Simulation summary

| Crystal | Case | Functional | Remark | Activation energy from the adsorbed state [eV] |
|---|---|---|---|---|
| OH-terminated α-cristobalite SiO₂(101), 4.9 single SiOH/nm² | reaction O-AlMeCl* + OH → O-AlCl(OH)* + Me (ligand's substitution by a radical; following O-H* + AlMe2Cl → O-AlMeCl* + CH4; the grafted Al is bonded to one O and one OH of the surface), surface supercell of 1.63 nm² | rev-vdW-DF2//r2SCAN+rVV10 | not checked against measurements; a barrierless path may exist; the saddle may be that of another motion; the surface has already gained unpaired spins | 0.15 |